Crystal & Theory & Interfacial energy [J m⁻²] \\
\hline
interface between Be$_5$Au and 6H-SiC(000-1) & r²SCAN & 1.40 \\